2×1-reconstructed clean Si(001), reaction H2O(g) → OH* + H* (dissociative adsorption) at the two atoms of one dimer (bare Si and bare Si), 2.36 nm² cell; transition-state theory on RPBE//r²SCAN+rVV10 (remark: r2SCAN+rVV10 missed its lab check on barriers); log10 of the rate constant of crossing the barrier in s⁻¹ (from the adsorbed state, 1000 °C) 11.6